DFT results

crystal, symmetry, system, functional, remark, result
Cd4Hg2SeTe5, "P3m1, trigonal", under biaxial strain of +1.2% in the (0001) plane, MACE-MPA-0 (machine-learned potential), -, E_strain 2.120 meV atom⁻¹; mean in-plane stress σ∥ (positive = tensile) 0.784 GPa
YSc4N5, R-3m, -0.8% biaxial strain in the (10-10) plane, DFT-PBEsol, -, E_strain 2.377 meV atom⁻¹; mean in-plane stress σ∥ (positive = tensile) -3.761 GPa
CoNiSi4, "P4/mmm, tetragonal", -2.4% uniaxial deformation along [100], GFN1-xTB (tight binding), -, E_strain 1.620 meV atom⁻¹; tension-positive uniaxial stress -1.981 GPa
cesium lithium chromate, "F-43m, cubic", under biaxial strain of -3% in the (111) plane, DFT-PBE, -, E_strain 7.551 meV atom⁻¹; mean in-plane stress σ∥ (positive = tensile) -2.072 GPa
Ga5P2As3, "Imm2, orthorhombic", -1% uniaxial deformation along [010], GFN1-xTB (tight binding), -, E_strain 0.651 meV atom⁻¹; tension-positive uniaxial stress -0.915 GPa
GeSiCSn, P3m1, -0.8% uniaxial strain along [11-20], PET-OMat-S (machine-learned potential), -, E_strain 0.515 meV atom⁻¹; tension-positive uniaxial stress -1.146 GPa
CsTlAs2F12, "P-1, triclinic", "-3.6% biaxial strain in (001), no Poisson relaxation", DFT-PBE, -, E_strain 6.813 meV atom⁻¹; mean in-plane stress σ∥ (positive = tensile) -1.231 GPa
Ga3AlP4, Cm, -2% biaxial strain in the (010) plane, GFN1-xTB (tight binding), -, E_strain 8.049 meV atom⁻¹; mean in-plane stress σ∥ (positive = tensile) -2.969 GPa
PdAu, "R-3m, rhombohedral", "+2.25% biaxial strain in (0001), no Poisson relaxation", EAM (force field), -, E_strain 17.68 meV atom⁻¹; mean in-plane stress σ∥ (positive = tensile) 7.447 GPa
HfZrSn2S8, "Pm, monoclinic", under biaxial strain of -1% in the (001) plane, PET-OMAD-S+D3(BJ) (machine-learned potential), -, E_strain 1.476 meV atom⁻¹; mean in-plane stress σ∥ (positive = tensile) -1.158 GPa
2H delafossite copper(I) aluminate, -, -4.5% uniaxial deformation along [0001], rigid-ion Morse (force field), -, E_strain 54.30 meV atom⁻¹; tension-positive uniaxial stress -40.84 GPa
Zn2Al5, C2/m, +1.5% biaxial strain in the (001) plane, DFT-r2SCAN, doubtful, E_strain 3.350 meV atom⁻¹
HfNb2TiC4, C2/m, -1.2% biaxial strain in the (001) plane, MACE-MPA-0 (machine-learned potential), -, E_strain 6.603 meV atom⁻¹; mean in-plane stress σ∥ (positive = tensile) -7.874 GPa
InAlP2, "P-4m2, tetragonal", +1% uniaxial deformation along [110], DFT-PBE, -, E_strain 0.472 meV atom⁻¹; tension-positive uniaxial stress 0.716 GPa
MgCdZn3O5, R3m, +1.5% biaxial strain in the (10-10) plane, SevenNet-l3i5+D3(BJ) (machine-learned potential), -, E_strain 3.046 meV atom⁻¹; mean in-plane stress σ∥ (positive = tensile) 2.525 GPa
Mn3RhN, "Pm-3m, cubic", under biaxial strain of +3.6% in the (001) plane, SevenNet-0 (machine-learned potential), -, E_strain 16.04 meV atom⁻¹; mean in-plane stress σ∥ (positive = tensile) 6.682 GPa
SiGe, "R-3m, rhombohedral", under biaxial strain of +0.5% in the (0001) plane, GFN1-xTB (tight binding), -, E_strain 0.507 meV atom⁻¹; mean in-plane stress σ∥ (positive = tensile) 0.734 GPa
cuprostibite (dicopper antimonide), -, under biaxial strain of +1.5% in the (001) plane, PET-OMAD-S (machine-learned potential), -, E_strain 2.510 meV atom⁻¹; mean in-plane stress σ∥ (positive = tensile) 1.627 GPa
CdHgSSe, "R3m, rhombohedral", "under uniaxial strain of -1.5% in the [0001] direction, other dimensions fixed", MACE-MPA-0 (machine-learned potential), -, E_strain 1.572 meV atom⁻¹; tension-positive uniaxial stress -1.177 GPa
In5AlN6, P-4m2, +2.25% biaxial strain in the (001) plane, DFT-r2SCAN, -, E_strain 6.654 meV atom⁻¹; mean in-plane stress σ∥ (positive = tensile) 3.230 GPa
Sn2STe, "Cm, monoclinic", -1% uniaxial deformation along [100], PW91, -, E_strain 0.566 meV atom⁻¹; tension-positive uniaxial stress -0.210 GPa
RuNiGe2, "Pmn21, orthorhombic", "-3% biaxial strain in (010), no Poisson relaxation", DFT-r2SCAN, -, E_strain 32.99 meV atom⁻¹; mean in-plane stress σ∥ (positive = tensile) -13.08 GPa
WSeTe, "P63mc, hexagonal", under biaxial strain of -0.75% in the (0001) plane, PBE+D3(BJ), -, E_strain 1.520 meV atom⁻¹; mean in-plane stress σ∥ (positive = tensile) -1.502 GPa
wurtzite zinc(II) selenide, -, under biaxial strain of +2% in the (0001) plane, PET-OMAD-S+D3(BJ) (machine-learned potential), -, E_strain 7.217 meV atom⁻¹; mean in-plane stress σ∥ (positive = tensile) 2.606 GPa